First-principles data

SrNi2Cu4 (I4/mmm)
functional: r2SCAN meta-GGA
NN Ni–Ni separation: 2.45 angstrom
NN Cu–Cu separation: 2.46 angstrom
NN Sr–Cu separation: 2.74 angstrom

PuLiNa₂Br₆ (R3)
functional: r2SCAN+U
NN Li–Br separation: 2.73 angstrom
NN Pu–Br separation: 2.87 angstrom
NN Na–Br separation: 2.90 angstrom

GdYbS3 (Cmcm)
functional: r2SCAN meta-GGA
NN Yb–S separation: 2.63 angstrom
NN Gd–S separation: 2.73 angstrom

Tl3Pu2SbSe6 (C2/m)
functional: r2SCAN+rVV10
NN Sb–Se separation: 2.88 angstrom
NN Pu–Se separation: 2.92 angstrom
NN Tl–Se separation: 3.28 angstrom

WInBa₂O₆ (I4/mmm)
functional: r2SCAN+U
NN W–O separation: 1.91 angstrom
NN In–O separation: 2.15 angstrom
NN Ba–O separation: 2.92 angstrom

LaVF6 (Fm-3m)
functional: r2SCAN+U
NN V–F separation: 1.94 angstrom
NN La–F separation: 2.33 angstrom

TlBC4N4 (I41/a)
functional: r2SCAN meta-GGA
NN C–N separation: 1.15 angstrom
NN B–C separation: 1.58 angstrom
NN Tl–N separation: 3.00 angstrom

CsNBr (P3̄m1)
functional: r2SCAN+rVV10
NN N–N separation: 1.10 angstrom
NN Cs–Br separation: 3.55 angstrom

Cr3Ta8O24 (Pmm2)
functional: r2SCAN+U
NN Ta–O separation: 1.81 angstrom
NN Cr–O separation: 1.91 angstrom

Ga₂Mg₃Br₈ (C2/m)
functional: r2SCAN+rVV10
NN Mg–Br separation: 2.64 angstrom
NN Ga–Br separation: 2.96 angstrom

Al₃Cu₂NiSc₂Y (Amm2)
functional: r2SCAN meta-GGA
NN Ni–Al separation: 2.47 angstrom
NN Cu–Al separation: 2.55 angstrom
NN Sc–Ni separation: 2.70 angstrom
NN Y–Ni separation: 2.85 angstrom

TiFe4Ga3 (Pmmm)
functional: r2SCAN meta-GGA
NN Fe–Fe separation: 2.61 angstrom
NN Fe–Ga separation: 2.62 angstrom
NN Ga–Ga separation: 2.64 angstrom
NN Ti–Ga separation: 2.66 angstrom

FeLi₂P₂O₇ (C2/c)
functional: r2SCAN+U
NN P–O separation: 1.49 angstrom
NN Li–O separation: 1.89 angstrom
NN Fe–O separation: 2.00 angstrom

RhNi₃Fe (P1)
functional: r2SCAN meta-GGA
NN Fe–Ni separation: 2.47 angstrom
NN Ni–Ni separation: 2.48 angstrom
NN Fe–Rh separation: 2.50 angstrom
NN Ni–Rh separation: 2.52 angstrom

In₅NaI₆ (C2/m)
functional: r2SCAN+rVV10
NN Na–I separation: 3.20 angstrom
NN In–I separation: 3.36 angstrom

MnFe6Co (R-3m)
functional: r2SCAN meta-GGA
NN Fe–Co separation: 2.42 angstrom
NN Fe–Fe separation: 2.45 angstrom
NN Mn–Fe separation: 2.52 angstrom

RhTa₂Si₂ (C2/m)
functional: r2SCAN meta-GGA
NN Rh–Si separation: 2.31 angstrom
NN Ta–Si separation: 2.61 angstrom

Ba2PtGa5 (Cmcm)
functional: r2SCAN meta-GGA
NN Pt–Ga separation: 2.54 angstrom
NN Ga–Ga separation: 2.56 angstrom
NN Ba–Ga separation: 3.35 angstrom

Sc₆CO₂N₃ (C2/m)
functional: r2SCAN meta-GGA
NN Sc–N separation: 2.22 angstrom
NN Sc–C separation: 2.24 angstrom
NN Sc–O separation: 2.28 angstrom

MoMnPt6 (P4/mmm)
functional: r2SCAN meta-GGA
NN Mo–Pt separation: 2.75 angstrom
NN Pt–Pt separation: 2.75 angstrom
NN Mn–Pt separation: 2.78 angstrom

Er₂DyLi₃S₆ (C2/m)
functional: r2SCAN meta-GGA
NN Er–S separation: 2.70 angstrom
NN Li–S separation: 2.70 angstrom
NN Dy–S separation: 2.72 angstrom

SnSr₃N (C2/m)
functional: r2SCAN+rVV10
NN Sr–N separation: 2.50 angstrom
NN Sr–Sn separation: 3.42 angstrom

Zn₂CuTi₃ (P4/mmm)
functional: r2SCAN meta-GGA
NN Ti–Cu separation: 2.70 angstrom
NN Ti–Zn separation: 2.77 angstrom

In₆Ca (P4/nbm)
functional: r2SCAN meta-GGA
NN In–In separation: 2.78 angstrom
NN Ca–In separation: 3.44 angstrom